Calculated properties

| Compound | Functional | Remark | Log10 of the forward rate constant in s⁻¹ (200 °C) | Log10 of the forward rate constant in s⁻¹ (300 °C) | Log10 of the forward rate constant in s⁻¹ (400 °C) |
|---|---|---|---|---|---|
| reaction NbCp(CO)4* → Nb(cyclo[CCHCHCHCH])(CO)4* + H* on Si-terminated NbSi2(10-12) | harmonic transition-state theory on RPBE//rev-vdW-DF2 | the surface itself rearranges; the barrier may be far too high, as the path may not begin at the reactant's lowest pose; only an estimate, as no saddle converged; the reactant is unbound in this method, so this means little | 0.5 | 2.4 | 3.8 |